Computed values

When Na$_2$Cu(SeO$_4$)$_2$ (P$\bar{1}$, No. 2) is calculated with r²SCAN+U, the average copper spin moment with its induced spin polarisation included is 1 Bohr magnetons. When ordered Cs$_{0.5}$K$_{0.5}$MnCl$_3$ (C2/c, No. 15) is calculated with r²SCAN+U+rVV10 shifted to the HSE06 gap, the photon energy hν at the 1 per micron onset of direct absorption is 5.69 eV, the calculated onset–gap separation (E$_{onset}$ − E$_{gap}$) is 0.09 eV, the photon energy hν at the 10 per micron onset of direct absorption is 6.02 eV, the direct contribution to the absorption coefficient at 589 nm is 0.00 per μm and the photovoltaic efficiency limit of a 0.5 μm film from direct optical transitions is 0.0 %. We ran r²SCAN+rVV10 on the 119Sn Mössbauer spectrum of NaBaAuSnS4 (I-4) and found that its isomer shift at Sn nuclei (CaSnO$_3$ or SnO$_2$ standard) is 1.38 mm/s, its Mössbauer quadrupole splitting of tin is -0.15 mm/s, its electric field gradient V$_{zz}$ at Sn is 1.83 ×10²¹ V/m² and its tin electric field gradient (EFG) asymmetry parameter is 0.00. We ran r²SCAN+U on Ba$_2$NiPtO$_6$ (Fm$\bar{3}$m, No. 225) and found that its compression modulus is 140 GPa. When CaAc$_4$S$_7$ (Cm, No. 8) is calculated with r²SCAN+rVV10, the mean atomic volume is 28 Å³ per atom. We ran DFT (r2SCAN) on YPdCuGe$_2$ (I$\bar{4}$m2, No. 119) and found that its compression modulus is 118 GPa. We ran DFT (r2SCAN) on NbWRhIr (I$\bar{4}$m2, No. 119) (remark: metallic, and in good metals electrons carry most of the heat) and found that its Pugh's ratio B/G is 2.20, its longitudinal acoustic velocity is 5.51 km/s, its transverse elastic wave velocity v$_t$ is 2.93 km/s, its mean sound velocity v$_m$ is 3.28 km/s, its Debye temperature (Θ$_D$) is 394 K and its amorphous limit of the lattice thermal conductivity is 1.0 W/(m K). When TlYMgCl$_6$ (P$\bar{3}$1c, No. 163) is calculated with r²SCAN+rVV10, the electron effective mass for density of states calculations is 6.1 m_0, the effective density of states in the conduction band at 300 K is 3.8e+20 per cm³, the gap to the next-higher conduction band is 0.00 eV, the m$_h$ is 0.96 m_0, the m$_{dh}$* is 0.93 m_0 and the effective density of states in the valence band at 300 K is 2.3e+19 per cm³.